DFT results

Calculations on Mg₃Li₂Au intermetallic in P-3m1 (+1.5% biaxial strain in the (10-10) plane) with DFT (PBE) yield a near-Fermi-level density of states (DOS, window half-width ≈ 0.2 eV) of 0.342 states/eV per atom. With DFT (PBEsol), we obtain for tungsten molybdenum nitride (WMo₃N₄) in C2/m (+2.4% biaxial strain in the (100) plane, other dimensions held) a near-Fermi-level density of states (DOS, window half-width ≈ 0.2 eV) of 0.445 states/eV per atom, an elastic strain energy of 27.89 meV atom⁻¹ and a mean in-plane stress σ_∥ (positive = tensile) of 18.00 GPa. Calculations on MnNi intermetallic in P-6m2 with DFT (PBEsol) (remark: not the ground state; doubtful) yield a near-Fermi-level density of states (DOS, window half-width ≈ 0.2 eV) of 1.512 states/eV per atom and a mean magnitude of the group velocity on the Fermi surface of 2.681 10⁵ m/s. Calculations on Mn2Al2PbGe in P4mm with DFT-LDA yield a near-Fermi-level density of states (DOS, window half-width ≈ 0.2 eV) of 0.745 states/eV per atom, a degree of spin polarisation around E_F of -66.92 % and a largest single-site spin moment (m_max) of 1.554 Bohr magnetons. Calculations on zirconium nitride (ZrN) in P6₃/mmc with WC yield a near-Fermi-level density of states (DOS, window half-width ≈ 0.2 eV) of 0.266 states/eV per atom. With r2SCAN meta-GGA, we obtain for Mn2Co2N in Cmmm a near-Fermi-level density of states (DOS, window half-width ≈ 0.2 eV) of 0.659 states/eV per atom, a degree of spin polarisation around E_F of -30.48 % and a largest single-site spin moment (m_max) of 2.984 Bohr magnetons. Calculations on Ti₆PtPd intermetallic in P4/mmm with DFT (PBE) yield a near-Fermi-level density of states (DOS, window half-width ≈ 0.2 eV) of 1.538 states/eV per atom, a degree of spin polarisation around E_F of -10.22 % and a largest single-site spin moment (m_max) of 0.725 Bohr magnetons. With DFT (PBE), we obtain for Cu₂NiSn intermetallic in F-43m a near-Fermi-level density of states (DOS, window half-width ≈ 0.2 eV) of 0.389 states/eV per atom, a mean magnitude of the group velocity on the Fermi surface of 8.424 10⁵ m/s, an elastic stiffness coefficient c11 of 129.5 GPa, an elastic stiffness coefficient c12 of 129.8 GPa and an elastic stiffness coefficient c44 of 69.54 GPa. With DFT (PBEsol), we obtain for BiPFe₂O₆ in R3m (no spin) a near-Fermi-level density of states (DOS, window half-width ≈ 0.2 eV) of 0.855 states/eV per atom. With DFT (PBE), we obtain for strontium molybdenum titanium oxide (Sr₂MoTiO₆) in P4/mmm a near-Fermi-level density of states (DOS, window half-width ≈ 0.2 eV) of 0.239 states/eV per atom. Calculations on Ti₂PbC MAX phase (+1.5% biaxial strain in the (0001) plane) with DFT (PBEsol) yield a near-Fermi-level density of states (DOS, window half-width ≈ 0.2 eV) of 0.558 states/eV per atom, an elastic strain energy of 5.956 meV atom⁻¹ and a mean in-plane stress σ_∥ (positive = tensile) of 4.686 GPa. Calculations on BaCaCd2O4 in P4/mmm (on the lattice of SrCaCd2O4) with DFT (PBEsol) yield a near-Fermi-level density of states (DOS, window half-width ≈ 0.2 eV) of 0.111 states/eV per atom.